The reaction Hf(NMe2)4 → Hf(NMe2)3* + NMe2* (Hf(NMe2)4 = tetrakis(dimethylamido)hafnium) at a full inhibitor layer of acetylacetone (enol) (bound by Hacac → C5H7O2* + ½ H2; 2.7 per nm²) on clean W(110) surface (1.48 nm² supercell, gas pressure 10 Pa) was studied in transition-state theory on rev-vdW-DF2//r²SCAN+rVV10 (remark: not checked against measurements; an unconfirmed saddle; the inhibitors move aside, over an unknown barrier; the product can fall back, so it assumes a further step that takes 1 s; with estimated vibrations), where its log10 of the net rate per site in s⁻¹ at 150 °C, ignoring competing reactions equals -24.5, its log10 of the net rate per site in s⁻¹ at 250 °C, ignoring competing reactions equals -21.2 and its log10 of the net rate per site in s⁻¹ at 350 °C, ignoring competing reactions equals -19.9. Within transition-state theory on rev-vdW-DF2//r²SCAN+rVV10, the reaction Ru(EtCp)(dmpd) → C14H19Ru* + H* (by C-H scission; Ru(EtCp)(dmpd) = (2,4-dimethylpentadienyl)(ethylcyclopentadienyl)ruthenium) at a full inhibitor layer of bis(dimethylamino)dimethylsilane (bound by SiMe2(NMe2)2 → SiC6H17N2* + ½ H2; 1.9 per nm²), less one molecule per cell, on clean Ru(0001) surface (1.57 nm² supercell, gas pressure 10 Pa) (remark: not checked against measurements; an unconfirmed saddle; assumes that the H is carried off; with estimated vibrations) is found to have a log10 of the net rate per site in s⁻¹ at 150 °C, ignoring competing reactions of 4.2, a log10 of the net rate per site in s⁻¹ at 250 °C, ignoring competing reactions of 4.1 and a log10 of the net rate per site in s⁻¹ at 350 °C, ignoring competing reactions of 4.0. Within transition-state theory on ωB97M-V//r²SCAN+rVV10, the reaction O-H* + AlMe2(OiPr) → O-AlMe2* + iPrOH (AlMe2(OiPr) = isopropoxodimethylaluminium) at a full inhibitor layer of (dimethylamino)trimethylsilane (bound by SiMe3(NMe2) + H* → SiC3H9* + C2H7N; 2.8 per nm²) on a-SiO2 (4.1 OH/nm²) (1.45 nm² supercell, gas pressure 10 Pa) (remark: not checked against measurements; one patch of a glass that a learned potential made; the slab has a lower form; with estimated vibrations) is found to have a log10 of the net rate per site in s⁻¹ at 150 °C, ignoring competing reactions of -4.1, a log10 of the net rate per site in s⁻¹ at 250 °C, ignoring competing reactions of -4.1 and a log10 of the net rate per site in s⁻¹ at 350 °C, ignoring competing reactions of -4.2. The reaction Mo(CO)6 → MoC6O6(NH2)* (in which the surface's Si-N bond parts, with what it took from the surface in brackets) at a full inhibitor layer of methanesulfonic acid (bound by MeSO3H + NH2* → CH3SO3* + NH3; 3.4 per nm²) on amorphous Si3N4 with 4.3 NH2 and 4.3 NH per nm² (1.16 nm² cell, gas at 10 Pa) was studied in transition-state theory on HSE06-D3(BJ)//r²SCAN+rVV10 (remark: not checked against measurements; an unconfirmed saddle; its edge-sharing tetrahedra may be unusually reactive; one patch of a glass that a learned potential made; the product can fall back, so it assumes a further step that takes 1 s; the slab has a lower form; with estimated vibrations), where its log10 of the net rate per site in s⁻¹ at 150 °C, ignoring competing reactions equals -20.5, its log10 of the net rate per site in s⁻¹ at 250 °C, ignoring competing reactions equals -16.8 and its log10 of the net rate per site in s⁻¹ at 350 °C, ignoring competing reactions equals -15.6. The reaction Mo(CO)6 → Mo(CO)5* + CO at a full inhibitor layer of bis(dimethylamino)dimethylsilane (bound by SiMe2(NMe2)2 + H* → SiC4H12N* + C2H7N; 1.8 per nm²) on amorphous Al2O3 with 7.2 OH per nm² (1.11 nm² cell, gas at 10 Pa) was studied in transition-state theory on HSE06-D3(BJ)//r²SCAN+rVV10 (remark: not checked against measurements; one patch of a glass that a learned potential made; the slab has a lower form; with estimated vibrations), where its log10 of the net rate per site in s⁻¹ at 150 °C, ignoring competing reactions equals -13.4, its log10 of the net rate per site in s⁻¹ at 250 °C, ignoring competing reactions equals -11.0 and its log10 of the net rate per site in s⁻¹ at 350 °C, ignoring competing reactions equals -9.4. The reaction O-H* + PH3 → O-PH2* + H2 on a-HfO2 (6.7 OH/nm²) (1.19 nm² supercell, gas pressure 10 Pa) was studied in transition-state theory on rev-vdW-DF2//r²SCAN+rVV10 (remark: this method missed its lab check on sticking probabilities; a lower path may exist; one patch of a glass that a learned potential made; with estimated vibrations), where its log10 of the net rate per site in s⁻¹ at 150 °C, ignoring competing reactions equals -21.6, its log10 of the net rate per site in s⁻¹ at 250 °C, ignoring competing reactions equals -17.3, its log10 of the net rate per site in s⁻¹ at 350 °C, ignoring competing reactions equals -14.3 and its log10 of the net rate per site in s⁻¹ at 450 °C, ignoring competing reactions equals -12.2.